First-principles data

With r²SCAN, we obtain for Ru4Rh5 [I4/mmm] an ε″ (interband, 3 eV) of 20 and an ε″ (interband, 5 eV) of 4.1.

With r²SCAN, we obtain for orthorhombic Ta$_5$Cu [Cmmm, No. 65] an ε″ (interband, 3 eV) of 16 and an ε″ (interband, 5 eV) of 14.

Calculations on monoclinic ZrH$_2$I$_2$Br$_2$ [C2/m, No. 12] with r²SCAN+rVV10 shifted to the HSE06 gap yield a calculated absorption onset energy minus bandgap of 0.12 eV, a photon energy hν at the 10 per micron onset of direct absorption of 2.23 eV, a direct optical absorption coefficient α at λ = 589 nm of 2.2 per μm and an ideal solar cell efficiency η (thickness L = 0.5 μm, direct absorption) of 20.1 %.

Calculations on Au6SiBi2 [Fm-3m] with r²SCAN (remark: elastically unstable) yield a ρ of 14.6 g/cm^3.

With HSE, we obtain for rhombohedral SrPb$_2$Br$_6$ [R$\bar{3}$m, No. 166] a calculated E$_g$ (direct) of 3.54 eV, a calculated SOC-corrected band gap of 2.79 eV and a calculated spin-orbit-corrected direct band-gap energy of 2.97 eV.

With r²SCAN+U shifted to the HSE06 gap, we obtain for triclinic MgMn$_5$Ti(PO$_4$)$_6$ [P1, No. 1] a static index of refraction (electronic only) of 1.78, a high-frequency dielectric constant ε$_∞$ of 3.19, a real part of the complex refractive index at 589 nm of 1.86, a Δn(λ → ∞) of 0.089, an optical birefringence at 589 nm of 0.108 and a photon energy hν at the 1 per micron onset of direct absorption of 1.71 eV.

With r²SCAN, we obtain for monoclinic BaMg$_3$Ga [P2$_1$/m, No. 11] an avg. Bader charge (Ba) of 0.99 e, an avg. Bader charge (Mg) of 0.73 e and an avg. Bader charge (Ga) of -3.18 e.

Calculations on KTi6S8 [P-3] with r²SCAN yield a plasma energy ħω_p of 2.14 eV, a root mean square (RMS) electron velocity on the Fermi surface of 2.67 ×10⁵ m/s, a figure of merit ρ$_{0λ}$ of 32.6 ×10⁻¹⁶ Ω m², a smallest principal plasma frequency of 1.90 eV, a largest principal value of ω$_p$ of 2.55 eV and a resistivity × MFP along the best axis of 24.0 ×10⁻¹⁶ Ω m².